{"compound": "bare W(110)", "system": "isopropoxodimethylaluminium adsorbed on a full inhibitor layer of (dimethylamino)trimethylsilane (bound by SiMe3(NMe2) → SiC5H14N* + ½ H2; 2.0 per nm²), less one molecule per cell,, 1.48 nm² cell", "method": "r²SCAN+rVV10", "shortest distance from the molecule's Al to the surface's W [Å]": 2.75, "shortest distance from the molecule's O to the surface's W [Å]": 2.13, "height of the precursor Al atom above the topmost heavy atom of the undisturbed layer [Å]": -2.5, "net Bader charge of the adsorbed molecule [e]": -0.09}